{"compound": "product complex of the gas-phase reaction Si(CH3)2(N(CH3)2)2 + Si(CH3)(OSiH3)3 → Si(CH3)3(N(CH3)2) + Si(OSiH3)3(N(CH3)2)", "system": "singlet; second reactant: a molecular model of a methyl; surface modeled: a low-k organosilicate", "method": "ωB97M-V//ωB97X-D3(BJ)", "remark": "not checked against measurements", "enthalpy at 298 K relative to the separated reactants [kJ/mol]": -24.7}
{"compound": "an intermediate of the gas-phase ligand exchange Al(N(CH3)2)3 + AlH3 → AlH(N(CH3)2)2 + AlH2(N(CH3)2)", "system": "singlet, with both the old and the new bonds", "method": "ωB97M-V//ωB97X-D3(BJ)", "remark": "not checked against measurements", "enthalpy at 298 K relative to the separated reactants [kJ/mol]": -170.2}
{"compound": "the reactant complex of the gas-phase ligand exchange MoI4 + SiH2Cl2 → MoClI3 + SiH2ClI", "system": "triplet", "method": "PW6B95-D3(BJ)//ωB97X-D3(BJ)", "remark": "not checked against measurements", "enthalpy at 298 K relative to the separated reactants [kJ/mol]": -16.3}
{"compound": "product complex of the gas-phase silylation Co(acac)2 + SiH4 → Co(SiH3)(acac) + Hacac", "system": "quartet; Hacac: acetylacetone (enol), acac: acetylacetonate", "method": "r2SCAN-D4//ωB97X-D3(BJ)", "remark": "not checked against measurements", "enthalpy at 298 K relative to the separated reactants [kJ/mol]": 81.1}
{"compound": "intermediate formed when Rh(CH2CHCH2)3 undergoes gas-phase ligand exchange with BCl3 to yield Rh(CH2CHCH2)2Cl and BCl2CH2CHCH2", "system": "singlet, with both the old and the new bonds", "method": "PBE0-D3(BJ)//ωB97X-D3(BJ)", "remark": "not checked against measurements", "enthalpy at 298 K relative to the separated reactants [kJ/mol]": -95.7}
{"compound": "intermediate in the insertion reaction SiH2(CH3)2 + SiH2 → CH3SiH(CH3)SiH3 in the gas phase", "system": "singlet, with both the old and the new bonds", "method": "PW6B95-D3(BJ)//ωB97X-D3(BJ)", "remark": "not checked against measurements", "enthalpy at 298 K relative to the separated reactants [kJ/mol]": -85.8}
{"compound": "the reactant complex of the gas-phase abstraction AlH(CH3)2 + CH3 → AlH(CH2)(CH3) + CH4", "system": "doublet", "method": "r2SCAN-D4//ωB97X-D3(BJ)", "remark": "not checked against measurements", "enthalpy at 298 K relative to the separated reactants [kJ/mol]": -30.0}
{"compound": "reactant complex of the gas-phase reaction Hf(CH3O)(MeCp)2(CH3) + B(OH)(OSiH3)2 → Hf(OB(OSiH3)2)(CH3O)(MeCp)(CH3) + MeCpH", "system": "singlet; second reactant: a molecular model of boron's hydroxyl; surface modeled: silica; MeCpH: 1-methylcyclopentadiene", "method": "PBE0-D3(BJ)//ωB97X-D3(BJ)", "remark": "not checked against measurements", "enthalpy at 298 K relative to the separated reactants [kJ/mol]": -59.6}
{"compound": "the product complex of the gas-phase reaction Hf(N(CH3)2)3Cp + Si(NH2)4 → Hf(NHSi(NH2)3)(N(CH3)2)2Cp + HN(CH3)2", "system": "singlet; second reactant: a molecular model of an amino group; surface modeled: silicon nitride", "method": "PBE0-D3(BJ)//ωB97X-D3(BJ)", "remark": "not checked against measurements", "enthalpy at 298 K relative to the separated reactants [kJ/mol]": -54.6}
{"compound": "reactant complex of the gas-phase protolysis Ir(EtCp)(chd) + HCl → Ir(chd)Cl + EtCpH", "system": "singlet; EtCpH: 1-ethylcyclopentadiene, chd: 1,3-cyclohexadiene", "method": "r2SCAN-D4//ωB97X-D3(BJ)", "remark": "not checked against measurements", "enthalpy at 298 K relative to the separated reactants [kJ/mol]": -28.8}
{"compound": "the reactant complex of the gas-phase abstraction Pt(MeCp)(CH3)3 + NH2 → Pt(MeCp)(CH2)(CH3)2 + NH3", "system": "doublet", "method": "r2SCAN-D4//ωB97X-D3(BJ)", "remark": "not checked against measurements", "enthalpy at 298 K relative to the separated reactants [kJ/mol]": -10.3}
{"compound": "intermediate in the gas-phase oxidative addition of Si2H6 to RhCl(CO) to give Rh(SiH3)2Cl(CO)", "system": "triplet, with both the old and the new bonds", "method": "PW6B95-D3(BJ)//ωB97X-D3(BJ)", "remark": "not checked against measurements", "enthalpy at 298 K relative to the separated reactants [kJ/mol]": -83.3}
{"compound": "intermediate formed when RhCl(PF3)2 undergoes gas-phase ligand exchange with AlI3 to yield RhI(PF3)2 and AlClI2", "system": "singlet, with both the old and the new bonds", "method": "r2SCAN-D4//ωB97X-D3(BJ)", "remark": "not checked against measurements", "enthalpy at 298 K relative to the separated reactants [kJ/mol]": -187.8}
{"compound": "the reactant complex of the gas-phase insertion SiH2I2 + SiH2 → SiH2ISiH2I", "system": "singlet", "method": "PBE0-D3(BJ)//ωB97X-D3(BJ)", "remark": "not checked against measurements", "enthalpy at 298 K relative to the separated reactants [kJ/mol]": -101.7}
{"compound": "the reactant complex of the gas-phase reaction Mo(MeCp)(CO)2(NO) + Si(OH)4 → Mo(OSi(OH)3)(CO)2(NO) + MeCpH", "system": "singlet; second reactant: a molecular model of a silanol, in a model with no Si-H; surface modeled: silica; MeCpH: 1-methylcyclopentadiene", "method": "r2SCAN-D4//ωB97X-D3(BJ)", "remark": "not checked against measurements", "enthalpy at 298 K relative to the separated reactants [kJ/mol]": -27.9}
{"compound": "intermediate of the gas-phase reaction Hf(CH3O)(MeCp)2(CH3) + Si(NH2)4 → Hf(MeCp)2(CH3)(NH2) + Si(NH2)3(OCH3)", "system": "singlet, with both the old and the new bonds; second reactant: a molecular model of an amino group; surface modeled: silicon nitride", "method": "ωB97M-V//ωB97X-D3(BJ)", "remark": "not checked against measurements", "enthalpy at 298 K relative to the separated reactants [kJ/mol]": -15.0}
{"compound": "product-side complex on the gas-phase ligand-exchange pathway from SiH2Cl2 + AlI3 to SiH2ClI + AlClI2", "system": "singlet", "method": "PBE0-D3(BJ)//ωB97X-D3(BJ)", "remark": "not checked against measurements", "enthalpy at 298 K relative to the separated reactants [kJ/mol]": -39.5}
{"compound": "the product complex of the gas-phase silylation Ru(MeCp)2 + SiH4 → Ru(MeCp)(SiH3) + MeCpH", "system": "singlet; MeCpH: 1-methylcyclopentadiene", "method": "ωB97M-V//ωB97X-D3(BJ)", "remark": "not checked against measurements", "enthalpy at 298 K relative to the separated reactants [kJ/mol]": 45.7}
{"compound": "intermediate of the gas-phase oxidative addition Rh(MeCp) + H2 → RhH2(MeCp)", "system": "triplet, with both the old and the new bonds", "method": "PW6B95-D3(BJ)//ωB97X-D3(BJ)", "remark": "not checked against measurements", "enthalpy at 298 K relative to the separated reactants [kJ/mol]": -68.9}
{"compound": "entrance-channel complex of the gas-phase Co(CO)2(NO) + H2O → CoH(OH)(CO)2(NO) oxidative addition", "system": "singlet", "method": "ωB97M-V//ωB97X-D3(BJ)", "remark": "not checked against measurements; spin-contaminated", "enthalpy at 298 K relative to the separated reactants [kJ/mol]": -52.3}
{"compound": "prereactive complex in the gas-phase abstraction reaction of TaBr5 with CH3 forming TaBr4 and CH3Br", "system": "doublet", "method": "ωB97M-V//ωB97X-D3(BJ)", "remark": "not checked against measurements; strong spin-orbit coupling is left out", "enthalpy at 298 K relative to the separated reactants [kJ/mol]": -23.8}
{"compound": "entrance-channel complex of the gas-phase Ni(CO)3 + CH3OH → NiH(CH3O)(CO)3 oxidative addition", "system": "singlet", "method": "r2SCAN-D4//ωB97X-D3(BJ)", "remark": "not checked against measurements", "enthalpy at 298 K relative to the separated reactants [kJ/mol]": -43.5}
{"compound": "the reactant complex of the gas-phase abstraction Pt(MeCp)(CH3)3 + CH3 → Pt(cyclo[C(CH2)CHCHCHCH])(CH3)3 + CH4", "system": "doublet", "method": "PW6B95-D3(BJ)//ωB97X-D3(BJ)", "remark": "not checked against measurements", "enthalpy at 298 K relative to the separated reactants [kJ/mol]": -4.7}
{"compound": "WCl5···cyclo[NHSiH2NHSiH2] reactant complex leading to W(NHSiH2NHSiH2Cl)Cl4 in the gas phase", "system": "doublet; second reactant: a molecular model of a silazane ring of two Si; surface modeled: silicon nitride", "method": "PW6B95-D3(BJ)//ωB97X-D3(BJ)", "remark": "not checked against measurements; a structure keeps a stray imaginary mode; strong spin-orbit coupling is left out", "enthalpy at 298 K relative to the separated reactants [kJ/mol]": -105.5}